Crystal, System, Theory, Bond angle θ(Si-O-Si) [degrees]
c-elemental silicon, "O–S complex (O_i–S_Si), charge +2, Cs symmetry, atom: the defect's O, with 2 Si as neighbours", DFT-r2SCAN, 152